Task: estimate the r2SCAN+rVV10//rev-vdW-DF2 result for an adlayer of Me-amd on Al-terminated θ-CuAl2(001) (1.83 nm² cell, Me-amd: N,N'-dimethylacetamidinate) (remark: not checked against measurements; the surface itself rearranges; a forced packing, past saturation).
Answer: adlayer energy of formation normalized per adsorbate, 4.4 adsorbates per nm², reference gases CH₄, NH₃ and H₂ 4.12 eV

Task: estimate the PBEsol on HSE06 geometries result for Zn(Al) in alpha-Al₂O₃ (charge +1, spin 1, about C3 symmetry, nucleus: O with 3 Al at 1.90 to 1.99 Å and 1 Zn at 2.08 Å, with the most spin, mean of 3 alike).
Answer: isotropic hyperfine parameter a for ¹⁷O -8.70 MHz, anisotropic part b of the ¹⁷O hyperfine interaction (A∥ = a_iso + 2b) -20.5 MHz, ¹⁷O NQCC -4.30 MHz and Voronoi atomic spin population ρ 0.262 electrons

Task: estimate the PBEsol on HSE06 geometries result for N(Al) in AlN (charge -3, spin 1/2, about C1 symmetry, nucleus: Al with 4 N at 1.81 to 1.90 Å, 2.33 Å from the atom with the most spin) (remark: the isotropic part lacks core polarization).
Answer: ²⁷Al isotropic hyperfine coupling constant 7.07 MHz and ²⁷Al dipolar hyperfine coupling b (A∥ = a_iso + 2b) 1.96 MHz

Q: What does r²SCAN give for an O atom (bonded to 3 In and 1 Zn; 3.58 Å from the defect) at an O vacancy (charge 0; the missing O was bonded to 3 In; nearest metals In at 2.0 Å, In at 2.1 Å, In at 2.3 Å, In at 2.9 Å and Zn at 3.2 Å) in amorphous 10:1:1 indium-gallium-zinc oxide (remark: not checked against measurements; a learned potential made the glass; it may ionize in a larger cell; with the core hole its sign may differ)?
A: The O 1s binding energy shift in the initial-state approximation, relative to the O mean in the pristine film is 0.24 eV and the O 1s BE shift (initial state only, same atom, defective minus pristine) is -0.13 eV.